Computed values

crystal & system & functional & remark & result \\
\hline
abstraction reaction Cl + Cu(Me-amd) → HCl + Cu(CH$_{3}$NC(CH$_{2}$)NCH$_{3}$) (gas phase) & Me-amd: N,N'-dimethylacetamidinate & transition-state theory with Eckart tunneling on ωB97M-V//ωB97X-D3(BJ) & not checked against measurements; the pair may be trapped as a complex & log10(k$_{∞}$/cm³ molecule⁻¹ s⁻¹) at 100 °C -10.6; log10(k$_{∞}$/cm³ molecule⁻¹ s⁻¹) at 200 °C -10.8; log10(k$_{∞}$/cm³ molecule⁻¹ s⁻¹) at 300 °C -10.9; log10(k$_{∞}$/cm³ molecule⁻¹ s⁻¹) at 400 °C -11.0 \\
the gas-phase ligand exchange Si(CH2CH3)3(CH3) + Zn(C2H5)2 → Si(CH2CH3)4 + Zn(C2H5)(CH3) & - & transition-state theory with Eckart tunneling on PW6B95-D3(BJ)//ωB97X-D3(BJ) & not checked against measurements & log10(k$_{∞}$/cm³ molecule⁻¹ s⁻¹) at 100 °C -45.2; log10(k$_{∞}$/cm³ molecule⁻¹ s⁻¹) at 200 °C -39.3; log10(k$_{∞}$/cm³ molecule⁻¹ s⁻¹) at 300 °C -35.3; log10(k$_{∞}$/cm³ molecule⁻¹ s⁻¹) at 400 °C -32.6 \\
the gas-phase ligand exchange TaH2Br3 + SiH4 → TaH3Br2 + SiH3Br & - & transition-state theory with Eckart tunneling on r2SCAN-D4//ωB97X-D3(BJ) & not checked against measurements & log10(k$_{∞}$/cm³ molecule⁻¹ s⁻¹) at 100 °C -25.2; log10(k$_{∞}$/cm³ molecule⁻¹ s⁻¹) at 200 °C -22.7; log10(k$_{∞}$/cm³ molecule⁻¹ s⁻¹) at 300 °C -21.0; log10(k$_{∞}$/cm³ molecule⁻¹ s⁻¹) at 400 °C -19.8 \\
the gas-phase insertion Nb(CH3)3Cl2 + SiF2 → Nb(SiF2CH3)(CH3)2Cl2 & - & transition-state theory with Eckart tunneling on PW6B95-D3(BJ)//ωB97X-D3(BJ) & the same calculation in ωB97M-V missed its lab check on rates; overstated, as the saddle lies below the reactants; may be far slower at low pressure & log10(k$_{∞}$/cm³ molecule⁻¹ s⁻¹) at 100 °C -12.4; log10(k$_{∞}$/cm³ molecule⁻¹ s⁻¹) at 200 °C -12.6; log10(k$_{∞}$/cm³ molecule⁻¹ s⁻¹) at 300 °C -12.7; log10(k$_{∞}$/cm³ molecule⁻¹ s⁻¹) at 400 °C -12.8 \\
the gas-phase ligand exchange BBr3 + Al(N(CH3)2)3 → BBr2N(CH3)2 + Al(N(CH3)2)2Br & - & transition-state theory with Eckart tunneling on PW6B95-D3(BJ)//ωB97X-D3(BJ) & not checked against measurements; in ωB97M-V at 300 °C it's limited by collisions, so only an upper bound; overstated, as the saddle lies below the reactants; the pair may be trapped as a complex & log10(k$_{∞}$/cm³ molecule⁻¹ s⁻¹) at 100 °C -9.7; log10(k$_{∞}$/cm³ molecule⁻¹ s⁻¹) at 200 °C -9.6; log10(k$_{∞}$/cm³ molecule⁻¹ s⁻¹) at 300 °C -9.6; log10(k$_{∞}$/cm³ molecule⁻¹ s⁻¹) at 400 °C -9.5 \\
gas-phase reaction TiFI$_{3}$ + HF → TiF$_{2}$I$_{2}$ + HI & - & transition-state theory with Eckart tunneling on PBE0-D3(BJ)//ωB97X-D3(BJ) & the same calculation in ωB97M-V missed its lab check on rates & log10(k$_{∞}$/cm³ molecule⁻¹ s⁻¹) at 100 °C -16.8; log10(k$_{∞}$/cm³ molecule⁻¹ s⁻¹) at 200 °C -15.9; log10(k$_{∞}$/cm³ molecule⁻¹ s⁻¹) at 300 °C -15.3; log10(k$_{∞}$/cm³ molecule⁻¹ s⁻¹) at 400 °C -14.8 \\
gas-phase reaction Ru(C2H5)Cp(CO)2 + SiH(CH$_{3}$)$_{3}$ → RuHCp(CO)2 + Si(CH$_{2}$CH$_{3}$)(CH$_{3}$)$_{3}$ & - & transition-state theory with Eckart tunneling on ωB97M-V//ωB97X-D3(BJ) & not checked against measurements; part of the path wasn't followed, so the barrier may be higher & log10(k$_{∞}$/cm³ molecule⁻¹ s⁻¹) at 100 °C -42.4; log10(k$_{∞}$/cm³ molecule⁻¹ s⁻¹) at 200 °C -36.8; log10(k$_{∞}$/cm³ molecule⁻¹ s⁻¹) at 300 °C -33.1; log10(k$_{∞}$/cm³ molecule⁻¹ s⁻¹) at 400 °C -30.4 \\
gas-phase protolysis Pt(CH3)(NH2)2Cp + NH3 → Pt(NH2)3Cp + CH4 & - & transition-state theory with Eckart tunneling on PBE0-D3(BJ)//ωB97X-D3(BJ) & the same calculation in ωB97M-V missed its lab check on rates & log10(k$_{∞}$/cm³ molecule⁻¹ s⁻¹) at 100 °C -35.6; log10(k$_{∞}$/cm³ molecule⁻¹ s⁻¹) at 200 °C -31.1; log10(k$_{∞}$/cm³ molecule⁻¹ s⁻¹) at 300 °C -28.1; log10(k$_{∞}$/cm³ molecule⁻¹ s⁻¹) at 400 °C -25.9 \\
the gas-phase addition MoO2Cl2 + SiCl(CH3)3 → MoO(Si(CH3)3(O))Cl3 & - & transition-state theory with Eckart tunneling on PBE0-D3(BJ)//ωB97X-D3(BJ) & not checked against measurements; may be far slower at low pressure & log10(k$_{∞}$/cm³ molecule⁻¹ s⁻¹) at 100 °C -27.4; log10(k$_{∞}$/cm³ molecule⁻¹ s⁻¹) at 200 °C -24.9; log10(k$_{∞}$/cm³ molecule⁻¹ s⁻¹) at 300 °C -23.3; log10(k$_{∞}$/cm³ molecule⁻¹ s⁻¹) at 400 °C -22.1 \\
gas-phase reaction Hf(CH3)2Cp2 + HOSiH2OSiH2OH → Hf(OSiH2OSiH2OH)(CH3)Cp2 + CH4 & path: direct proton transfer from the second OH; second reactant: a molecular model of a pair of neighbouring silanols; surface modeled: silica & transition-state theory with Eckart tunneling on PBE0-D3(BJ)//ωB97X-D3(BJ) & not checked against measurements & log10(k$_{∞}$/cm³ molecule⁻¹ s⁻¹) at 100 °C -18.3; log10(k$_{∞}$/cm³ molecule⁻¹ s⁻¹) at 200 °C -18.2; log10(k$_{∞}$/cm³ molecule⁻¹ s⁻¹) at 300 °C -18.1; log10(k$_{∞}$/cm³ molecule⁻¹ s⁻¹) at 400 °C -18.0 \\
the gas-phase abstraction Pt(CH3)2(cod) + Br → Pt(CH2)(CH3)(cod) + HBr & cod: 1,5-cyclooctadiene & transition-state theory with Eckart tunneling on PBE0-D3(BJ)//ωB97X-D3(BJ) & not checked against measurements & log10(k$_{∞}$/cm³ molecule⁻¹ s⁻¹) at 100 °C -12.6; log10(k$_{∞}$/cm³ molecule⁻¹ s⁻¹) at 200 °C -12.0; log10(k$_{∞}$/cm³ molecule⁻¹ s⁻¹) at 300 °C -11.9; log10(k$_{∞}$/cm³ molecule⁻¹ s⁻¹) at 400 °C -11.8 \\
the gas-phase ligand exchange Al(CH3)2Cl + SiF4 → Al(CH3)ClF + SiF3CH3 & - & transition-state theory with Eckart tunneling on r2SCAN-D4//ωB97X-D3(BJ) & not checked against measurements & log10(k$_{∞}$/cm³ molecule⁻¹ s⁻¹) at 100 °C -19.9; log10(k$_{∞}$/cm³ molecule⁻¹ s⁻¹) at 200 °C -18.8; log10(k$_{∞}$/cm³ molecule⁻¹ s⁻¹) at 300 °C -18.1; log10(k$_{∞}$/cm³ molecule⁻¹ s⁻¹) at 400 °C -17.6 \\
the gas-phase abstraction SiHCl3 + GeH3 → SiHCl2 + GeH3Cl & - & transition-state theory with Eckart tunneling on CCSD(T)//ωB97X-D3(BJ) & this method's rates of abstraction were about tenfold off measurements; its basis overbinds saddles with such heavy atoms, so the barrier is probably too low & log10(k$_{∞}$/cm³ molecule⁻¹ s⁻¹) at 100 °C -26.2; log10(k$_{∞}$/cm³ molecule⁻¹ s⁻¹) at 200 °C -23.3; log10(k$_{∞}$/cm³ molecule⁻¹ s⁻¹) at 300 °C -21.4; log10(k$_{∞}$/cm³ molecule⁻¹ s⁻¹) at 400 °C -20.0 \\
the gas-phase protolysis NiCp(NO) + HCl → NiCl(NO) + CpH & - & transition-state theory with Eckart tunneling on PBE0-D3(BJ)//ωB97X-D3(BJ) & the same calculation in ωB97M-V missed its lab check on rates; spin-contaminated; part of the path wasn't followed, so the barrier may be higher; a lower saddle may exist & log10(k$_{∞}$/cm³ molecule⁻¹ s⁻¹) at 100 °C -20.8; log10(k$_{∞}$/cm³ molecule⁻¹ s⁻¹) at 200 °C -18.9; log10(k$_{∞}$/cm³ molecule⁻¹ s⁻¹) at 300 °C -17.6; log10(k$_{∞}$/cm³ molecule⁻¹ s⁻¹) at 400 °C -16.6 \\
the gas-phase protolysis MnCp2 + CH3C(O)OH → Mn(CH3C(O)O)Cp + CpH & - & transition-state theory with Eckart tunneling on ωB97M-V//ωB97X-D3(BJ) & this method missed its lab check on rates; a ground state's spin is unsure & log10(k$_{∞}$/cm³ molecule⁻¹ s⁻¹) at 100 °C -14.7; log10(k$_{∞}$/cm³ molecule⁻¹ s⁻¹) at 200 °C -14.7; log10(k$_{∞}$/cm³ molecule⁻¹ s⁻¹) at 300 °C -14.6; log10(k$_{∞}$/cm³ molecule⁻¹ s⁻¹) at 400 °C -14.6 \\
the gas-phase insertion SiBr4 + SiHCl → SiHBrClSiBr3 & - & transition-state theory with Eckart tunneling on ωB97M-V//ωB97X-D3(BJ) & this method missed its lab check on rates; may be far slower at low pressure & log10(k$_{∞}$/cm³ molecule⁻¹ s⁻¹) at 100 °C -16.0; log10(k$_{∞}$/cm³ molecule⁻¹ s⁻¹) at 200 °C -15.6; log10(k$_{∞}$/cm³ molecule⁻¹ s⁻¹) at 300 °C -15.3; log10(k$_{∞}$/cm³ molecule⁻¹ s⁻¹) at 400 °C -15.1 \\
gas-phase ligand-exchange reaction Sb(N(CH$_{3}$)$_{2}$)3 + Si$_{2}$H$_{6}$ → SbH(N(CH$_{3}$)$_{2}$)2 + CH$_{3}$N(CH$_{3}$)SiH$_{2}$SiH$_{3}$ & - & transition-state theory with Eckart tunneling on PW6B95-D3(BJ)//ωB97X-D3(BJ) & not checked against measurements & log10(k$_{∞}$/cm³ molecule⁻¹ s⁻¹) at 100 °C -22.6; log10(k$_{∞}$/cm³ molecule⁻¹ s⁻¹) at 200 °C -21.1; log10(k$_{∞}$/cm³ molecule⁻¹ s⁻¹) at 300 °C -20.1; log10(k$_{∞}$/cm³ molecule⁻¹ s⁻¹) at 400 °C -19.3 \\
metathesis reaction SiH$_{3}$I + BH$_{3}$ → SiH$_{4}$ + BH$_{2}$I in the gas phase & - & transition-state theory with Eckart tunneling on CCSD(T)//ωB97X-D3(BJ) & not checked against measurements; its basis overbinds saddles with such heavy atoms, so the barrier is probably too low & log10(k$_{∞}$/cm³ molecule⁻¹ s⁻¹) at 100 °C -20.2; log10(k$_{∞}$/cm³ molecule⁻¹ s⁻¹) at 200 °C -18.6; log10(k$_{∞}$/cm³ molecule⁻¹ s⁻¹) at 300 °C -17.6; log10(k$_{∞}$/cm³ molecule⁻¹ s⁻¹) at 400 °C -16.8 \\
the gas-phase protolysis Ru(MeCp)2 + HCOOH → Ru(HCOO)(MeCp) + MeCpH & MeCpH: 1-methylcyclopentadiene & transition-state theory with Eckart tunneling on PW6B95-D3(BJ)//ωB97X-D3(BJ) & the same calculation in ωB97M-V missed its lab check on rates & log10(k$_{∞}$/cm³ molecule⁻¹ s⁻¹) at 100 °C -38.3; log10(k$_{∞}$/cm³ molecule⁻¹ s⁻¹) at 200 °C -33.1; log10(k$_{∞}$/cm³ molecule⁻¹ s⁻¹) at 300 °C -29.8; log10(k$_{∞}$/cm³ molecule⁻¹ s⁻¹) at 400 °C -27.4 \\
metathesis reaction Al(CH$_{3}$)$_{2}$Cl + SiCl(CH$_{3}$)$_{3}$ → Al(CH$_{3}$)Cl$_{2}$ + Si(CH$_{3}$)$_{4}$ in the gas phase & - & transition-state theory with Eckart tunneling on CCSD(T)//ωB97X-D3(BJ) & not checked against measurements & log10(k$_{∞}$/cm³ molecule⁻¹ s⁻¹) at 100 °C -29.2; log10(k$_{∞}$/cm³ molecule⁻¹ s⁻¹) at 200 °C -26.3; log10(k$_{∞}$/cm³ molecule⁻¹ s⁻¹) at 300 °C -24.4; log10(k$_{∞}$/cm³ molecule⁻¹ s⁻¹) at 400 °C -23.1 \\
the gas-phase protolysis SiF4 + HN(CH3)2 → SiF3N(CH3)2 + HF & - & transition-state theory with Eckart tunneling on ωB97M-V//ωB97X-D3(BJ) & this method missed its lab check on rates & log10(k$_{∞}$/cm³ molecule⁻¹ s⁻¹) at 100 °C -25.9; log10(k$_{∞}$/cm³ molecule⁻¹ s⁻¹) at 200 °C -23.4; log10(k$_{∞}$/cm³ molecule⁻¹ s⁻¹) at 300 °C -21.7; log10(k$_{∞}$/cm³ molecule⁻¹ s⁻¹) at 400 °C -20.5 \\
gas-phase oxygen transfer TaHCp2 + N2O → TaH(O)Cp2 + N2 & - & transition-state theory with Eckart tunneling on ωB97M-V//ωB97X-D3(BJ) & this method missed its lab check on rates; needs a change of spin, so may be far slower; another path, which needs no crossing of spins, may set the rate; overstated, as the saddle lies below the reactants; strong spin-orbit coupling is left out; a far lower saddle may exist & log10 of the high-pressure-limit rate constant (cm³ molecule⁻¹ s⁻¹) for the singlet pathway at 100 °C -15.0; log10 of the high-pressure-limit rate constant (cm³ molecule⁻¹ s⁻¹) for the singlet pathway at 200 °C -14.9; log10 of the high-pressure-limit rate constant (cm³ molecule⁻¹ s⁻¹) for the singlet pathway at 300 °C -14.8; log10 of the high-pressure-limit rate constant (cm³ molecule⁻¹ s⁻¹) for the singlet pathway at 400 °C -14.8 \\
gas-phase silylation reaction VCl$_{4}$ + SiHCl$_{3}$ → V(SiCl$_{3}$)Cl$_{3}$ + HCl & - & transition-state theory with Eckart tunneling on PW6B95-D3(BJ)//ωB97X-D3(BJ) & not checked against measurements; spin-contaminated & log10(k$_{∞}$/cm³ molecule⁻¹ s⁻¹) at 100 °C -37.6; log10(k$_{∞}$/cm³ molecule⁻¹ s⁻¹) at 200 °C -32.6; log10(k$_{∞}$/cm³ molecule⁻¹ s⁻¹) at 300 °C -29.4; log10(k$_{∞}$/cm³ molecule⁻¹ s⁻¹) at 400 °C -27.0 \\
the gas-phase protolysis AlH(CH3)F + HF → AlHF2 + CH4 & - & transition-state theory with Eckart tunneling on PW6B95-D3(BJ)//ωB97X-D3(BJ) & the same calculation in ωB97M-V missed its lab check on rates; overstated, as the saddle lies below the reactants & log10(k$_{∞}$/cm³ molecule⁻¹ s⁻¹) at 100 °C -10.5; log10(k$_{∞}$/cm³ molecule⁻¹ s⁻¹) at 200 °C -11.0; log10(k$_{∞}$/cm³ molecule⁻¹ s⁻¹) at 300 °C -11.3; log10(k$_{∞}$/cm³ molecule⁻¹ s⁻¹) at 400 °C -11.5 \\